r2SCAN meta-GGA gives an O atom (bonded to 2 In and 2 Zn; 3.95 Å from the defect) at interstitial H (charge +1; as a hydroxyl; nearest metals In at 2.3 Å, Zn at 2.4 Å, Zn at 2.4 Å, Ga at 2.7 Å and In at 2.8 Å) in InGaZnO$_{4}$ (amorphous, quench rate = 3 K/ps) (remark: not checked against measurements; a learned potential made the glass; includes a lasting rearrangement of the glass; without the cell's charged background, about 0.2 eV higher per unit of positive charge; with the core hole its sign may differ) an O 1s binding energy shift in the initial-state approximation, relative to the O mean in the pristine film of 0.22 eV and an O 1s binding energy shift in the initial-state approximation, relative to the same atom without the defect of 0.07 eV.